## Pd2Si (dipalladium silicide) (space group P-62m), -2% biaxial strain parallel to (0001)
DFT (LDA) results
lattice constant a: 6.286 Å
lattice constant c: 3.541 Å
density: 9.905 g/cm³
mean distance to the nearest neighbour: 2.403 Å
shortest distance from Si to its first shell of neighbours: 2.349 Å
longest distance from Si to its first shell of neighbours: 2.619 Å
measured: unstrained Pd2Si (Fe2P type, P-62m): a = 6.5 Å; unstrained Pd2Si (P-62m): density = 9.59 g/cm³

## WTaN2 (space group P-6), lattice fixed to that of TaTiN2
DFT-PBE results
density of states within about 0.4 eV of the Fermi level: 0.452 states/eV per atom

## LuAgPF (space group R3m)
optB88-vdW results
calculated band gap: 0.44 eV

## ZrCa6O8 (space group Fm-3m)
SevenNet-0 (machine-learned potential) results
bulk modulus: 98 GPa